Calculated properties

Q: What does r2SCAN+rVV10 give for the reaction Hf-O + H2S → Hf-SH + H-O of one molecule with one Hf-O bond in amorphous HfO$_{2}$ network (unreacted molecule adjacent to a 2.12 Å bond picked for a low-energy TS, target Hf 7-fold coordinated by O, leaving O 3-fold by Hf at 103° and 141° to the bond) (remark: a learned potential made the glass; other bonds change too)?
A: The Hf–O distance (attacked atom to leaving atom) is 2.19 Å, the r(Hf_attacked–S_molecule) is 2.66 Å, the separation between the incoming molecule's S and the transferred H is 1.37 Å and the distance of the transferred hydrogen atom from the leaving oxygen atom is 3.95 Å.